First-principles data

LaCu4In (F-43m) (under biaxial strain of -1% in the (001) plane) was studied in hybrid DFT (HSE06), where its energy relative to the unstrained cell equals 1.369 meV/atom and its mean in-plane stress, positive in tension equals -1.297 GPa.

Within MACE-MPA-0 (machine-learned potential), YCu2Al3 (P6/mmm) (shear strain of +1.5% between the [0001] and [11-20] directions) is found to have an energy relative to the unstrained cell of 0.887 meV/atom and a shear stress of 1.129 GPa.

Ba2HgO2Br2 (C2/m) (+2.4% uniaxial strain parallel to [001]) was studied in DFT (PBEsol), where its energy relative to the unstrained cell equals 1.847 meV/atom and its uniaxial stress, positive in tension equals 0.957 GPa.

lead tetroxide (Pbam) (under biaxial strain of -1.5% in the (100) plane) was studied in DFT (LDA), where its energy relative to the unstrained cell equals 4.157 meV/atom and its mean in-plane stress, positive in tension equals -2.733 GPa.

Within DFT (r2SCAN), silicon dioxide (C2221) (shear strain of +2.4% between the [100] and [010] directions) is found to have an energy relative to the unstrained cell of 0.441 meV/atom and a shear stress of 0.416 GPa.

PtCl3I (C2/m) (-1.2% biaxial strain in the (001) plane) was studied in r2SCAN+D3(BJ), where its energy relative to the unstrained cell equals 1.149 meV/atom and its mean in-plane stress, positive in tension equals -0.624 GPa.

Ca2SF2 (P-3m1) (shear strain of +1.5% between the [0001] and [1-100] directions) was studied in DFT (PBEsol), where its energy relative to the unstrained cell equals 0.591 meV/atom and its shear stress equals 0.745 GPa.

Within CHGNet 0.3.0 (machine-learned potential), SnS (Pnma) (+1.2% uniaxial strain along [001]) (remark: doubtful: it relaxed to a cell whose proportions differ from the given one's by over 8%) is found to have an energy relative to the unstrained cell of 0.086 meV/atom and a uniaxial stress, positive in tension of 0.098 GPa.

Within DFT (PBEsol), ordered InAs0.8Sb0.2 (I-4) (shear strain of +3.6% between the [001] and [110] directions) is found to have an energy relative to the unstrained cell of 3.835 meV/atom and a shear stress of 1.183 GPa.

CsHF (C2/m) (+1.5% uniaxial strain along [100]) was studied in DFT (LDA) (remark: doubtful: it relaxed to a cell whose proportions differ from the given one's by over 8%), where its energy relative to the unstrained cell equals 0.795 meV/atom and its uniaxial stress, positive in tension equals 0.792 GPa.

Within rev-vdW-DF2, lithium iodide (P-3m1) (uniaxial [1-100] strain of +1%, laterally clamped) is found to have an energy relative to the unstrained cell of 0.209 meV/atom and a uniaxial stress, positive in tension of 0.204 GPa.

ordered AgAlS0.5Te0.5Se (C2) (under biaxial strain of -1% in the (001) plane) was studied in DFT (PBEsol), where its energy relative to the unstrained cell equals 1.121 meV/atom and its mean in-plane stress, positive in tension equals -0.735 GPa.